1. diamond cubic Si (space group Fd-3m), Pt on Si's site next to interstitial H, charge 0, spin 1/2, about Cs symmetry, nucleus: Si with 3 Si at 2.35 to 2.37 Å and 1 Pt at 2.38 Å, 2.38 Å from the atom with the most spin: PBEsol on HSE06 geometries atomic spin population (Voronoi partitioning) 0.020 electrons
2. baddeleyite-type HfO<sub>2</sub>, Ti dopant on a Hf site, charge -1, spin 1/2, about C1 symmetry, nucleus: Hf with 7 O at 2.07 to 2.26 Å, 3.42 Å from the atom with the most spin: PBEsol on HSE06 geometries atomic spin population (Voronoi partitioning) 0.009 electrons
3. quartz (SiO<sub>2</sub>) (space group P3<sub>2</sub>21), Pt in an interstitial position, charge +1, spin 1/2, about C2 symmetry, nucleus: Pt with 2 O at 2.05 Å, part of the defect and with the most spin: HSE06 atomic spin population (Voronoi partitioning) 0.785 electrons, atomic s spin population ρ<sub>s</sub> (PAW sphere) 0.079 electrons, PAW-sphere p spin population of the atom 0.002 electrons, N<sub>d</sub>↑ − N<sub>d</sub>↓ in the atom's PAW sphere 0.611 electrons
4. InP, indium–phosphorus divacancy (V<sub>In</sub>–V<sub>P</sub>), charge +1, spin 1/2, about Cs symmetry, nucleus: P with 4 In at 2.56 Å, 4.09 Å from the atom with the most spin, mean of 2 alike: PBEsol on HSE06 geometries atomic spin population (Voronoi partitioning) 0.048 electrons
5. zinc-blende SiC, carbon–silicon divacancy (V<sub>C</sub>–V<sub>Si</sub>), 3C polytype, charge 0, spin 1, about C3v symmetry, nucleus: Si with 4 C at 1.88 to 1.89 Å, 4.67 Å from the atom with the most spin, mean of 6 alike: HSE06 atomic spin population (Voronoi partitioning) 0.004 electrons, PAW-sphere p spin population of the atom 0.002 electrons, N<sub>d</sub>↑ − N<sub>d</sub>↓ in the atom's PAW sphere 0.001 electrons
6. sinoite (Si<sub>2</sub>N<sub>2</sub>O), P dopant on a Si site, charge 0, spin 1/2, about C1 symmetry, nucleus: P with 1 O at 1.69 Å and 3 N at 1.70 to 1.81 Å, part of the defect and with the most spin: HSE06 (remark: this charge is never the stable one) atomic spin population (Voronoi partitioning) 0.462 electrons, atomic s spin population ρ<sub>s</sub> (PAW sphere) 0.140 electrons, PAW-sphere p spin population of the atom 0.153 electrons, N<sub>d</sub>↑ − N<sub>d</sub>↓ in the atom's PAW sphere 0.038 electrons
7. beta-Si<sub>3</sub>N<sub>4</sub>, native Si interstitial, charge -3, spin 1/2, about C3h symmetry, nucleus: Si with 4 N at 1.81 to 1.94 Å and 1 Si at 2.34 Å, 2.34 Å from the atom with the most spin, mean of 3 alike: PBEsol on HSE06 geometries atomic spin population (Voronoi partitioning) 0.000 electrons
8. zinc-blende Si<sub>0.5</sub>Ge<sub>0.5</sub>, B–vacancy defect pair (B<sub>Si</sub>–V<sub>Si</sub>), an ordered alloy, charge -1, spin 1, about Cs symmetry, nucleus: Si with 4 Ge at 2.40 to 2.41 Å, 6.19 Å from the atom with the most spin, mean of 2 alike: DD-PBE0 on HSE06 geometries atomic spin population (Voronoi partitioning) 0.018 electrons